## CsMgPO4 (Pnma)
r2SCAN results
mass density: 3.49 g/cm3

## RbInP2O7 (P21/c)
r2SCAN results
mass density: 3.82 g/cm3

## Zr3Fe4Ge2Si2 (Immm)
r2SCAN results
mass density: 6.96 g/cm3

## AgSnTeSe4 (Imma)
r2SCAN+rVV10 results
mass density: 5.92 g/cm3

## intermetallic La2Au3ZnIn4 (P-4m2)
r2SCAN results
mass density: 9.69 g/cm3

## intermetallic CeNi2Zn (P63/mmc)
r2SCAN results
mass density: 8.72 g/cm3

## intermetallic Hf2Mn2Al (P4/mbm)
r2SCAN results
mass density: 9.42 g/cm3

## intermetallic Ti3Co2Ni (P4/mmm)
r2SCAN results
mass density: 6.64 g/cm3

## KZn(BH4)Cl2 (P21/m)
r2SCAN results
mass density: 2.03 g/cm3

## Sr2Pb2EuCu3O8 (P4/mmm)
r2SCAN results
mass density: 7.63 g/cm3

## BaAl2Si3O4N4 (Cmc21)
r2SCAN results
mass density: 3.57 g/cm3

## lanthanum nitride La3N2 (R-3m)
r2SCAN+rVV10 results
remark: elastically unstable
mass density: 6.49 g/cm3

## terlinguaite (Hg2OCl)
r2SCAN+rVV10 results
remark: elastically unstable
mass density: 8.48 g/cm3
experiment: density = 9.31 g/cm³ (terlinguaite, X-ray)

## SrPdO(AsO4) (C2/c)
r2SCAN results
mass density: 5.13 g/cm3

## Bi3Se4 (R-3m)
r2SCAN+rVV10 results
remark: elastically unstable
mass density: 7.69 g/cm3

## calcium yttrium fluoride CaYF5 (C2/c)
r2SCAN results
mass density: 4.21 g/cm3

## cubic Fe3B7O13I
r2SCAN+U results
mass density: 4.21 g/cm3

## covellite CuS (P63/mmc)
r2SCAN results
mass density: 4.73 g/cm3
experiment: density = 4.64 g/cm³ (hexagonal)

## intermetallic SrCoNi (Imma)
r2SCAN results
mass density: 6.54 g/cm3

## intermetallic BaPt2Ga2 (P4/nmm)
r2SCAN results
remark: elastically unstable
mass density: 10.5 g/cm3

## Sr(ClO3)2 (Fdd2)
r2SCAN results
mass density: 3.11 g/cm3
experiment: density = 3.15 g/cm³ (288 to 298 K)

## Ba2AlTeO6 (R-3m)
r2SCAN results
mass density: 6.13 g/cm3

## Zr5Al3 (P63/mcm)
r2SCAN results
mass density: 5.35 g/cm3
experiment: Zr5Al3 (phase not stated): density = 5.392 g/cm³ (X-ray density)

## Eu4NiRe2O12 (R3m)
r2SCAN+U results
mass density: 8.65 g/cm3